DFT results

Task: estimate the PET-OMat-S+D3(BJ) (machine-learned potential) result for RbYOTe (Pmm2) ((001) in-plane biaxial strain of -2.25%, no out-of-plane cell relaxation).
Answer: frequency of the lowest Γ-point optical mode (negative values denote imaginary frequencies) 35.98 cm-1

Task: estimate the DFT-PBE result for K2PtC2 (P-3m1).
Answer: frequency of the lowest Γ-point optical mode (negative values denote imaginary frequencies) 52.12 cm-1

Task: estimate the SevenNet-0 (machine-learned potential) result for HfZr3S8 (I-42m).
Answer: frequency of the lowest Γ-point optical mode (negative values denote imaginary frequencies) 43.07 cm-1

Task: estimate the DFT-r2SCAN result for OsGe (P213).
Answer: frequency of the lowest Γ-point optical mode (negative values denote imaginary frequencies) 99.67 cm-1

Q: What does MACE-MPA-0 (machine-learned potential) give for SnGe4Se5 (Cm)?
A: The frequency of the lowest Γ-point optical mode (negative values denote imaginary frequencies) is 44.34 cm-1.

Q: What does DFT-PBE give for CdHgSe2 (Pmn21)?
A: The frequency of the lowest Γ-point optical mode (negative values denote imaginary frequencies) is 21.63 cm-1.

Task: estimate the DFT-PBEsol result for W2MoSi6 (C222) (-1% biaxial strain in the (001) plane).
Answer: frequency of the lowest Γ-point optical mode (negative values denote imaginary frequencies) 156.2 cm-1

Q: What does MACE-MPA-0+D3(BJ) (machine-learned potential) give for VSnS4 (P3m1)?
A: The frequency of the lowest Γ-point optical mode (negative values denote imaginary frequencies) is 11.91 cm-1.

Q: What does PET-OMat-S (machine-learned potential) give for Ga2CS (R3m) (-2% uniaxial strain parallel to [0001])?
A: The frequency of the lowest Γ-point optical mode (negative values denote imaginary frequencies) is 94.80 cm-1.

Q: What does DFT-r2SCAN give for tiemannite (HgSe) ((001)-plane biaxial strain: +4.5%)?
A: The frequency of the lowest Γ-point optical mode (negative values denote imaginary frequencies) is 99.17 cm-1.

Task: estimate the DFT (LDA) result for SrVO2Se (P4/mmm).
Answer: frequency of the lowest Γ-point optical mode (negative values denote imaginary frequencies) -197.3 cm-1

Q: What does DFT-PBE give for HfSnSi2O8 (I-4m2)?
A: The frequency of the lowest Γ-point optical mode (negative values denote imaginary frequencies) is 141.9 cm-1.

Task: estimate the PET-OMat-S (machine-learned potential) result for Ir2PtNiSi4 (Amm2).
Answer: frequency of the lowest Γ-point optical mode (negative values denote imaginary frequencies) 88.06 cm-1

Task: estimate the EAM (force field) result for Ti3Mo3Co7 (R3m).
Answer: frequency of the lowest Γ-point optical mode (negative values denote imaginary frequencies) 83.24 cm-1

Task: estimate the MACE-MPA-0 (machine-learned potential) result for CuMn2InTe4 (I-42m).
Answer: frequency of the lowest Γ-point optical mode (negative values denote imaginary frequencies) 51.05 cm-1

Q: What does DFT-r2SCAN give for ZrSnTe (P4/nmm)?
A: The frequency of the lowest Γ-point optical mode (negative values denote imaginary frequencies) is 78.34 cm-1.